First-principles data

fully NH-covered TiN(111), with NH on the N sites that continue the bulk lattice, N atom (in C7H13N2Ti; bonded to 2 C and Ti; accepting an H bond from N) of the adsorbed product of the step N-Ti(C5H5)(NMe2)2* + NH3 → N-Ti(C5H5)(NH2)(NMe2)* + HNMe2 (earlier: TiCp(NMe2)3 binds at N-H and loses NMe2 as HNMe2), adsorbed at an areal density of 1.08/nm² by r2SCAN ΔSCF on r2SCAN+rVV10 geometries (remark: not checked against measurements; an idealized termination; the product may have lower forms) → initial-state part of the N 1s shift (relative to N bonded to 2 C and Ti in gaseous TiCp(NMe2)3, after adding the adsorbate-free surface's work function) -0.33 eV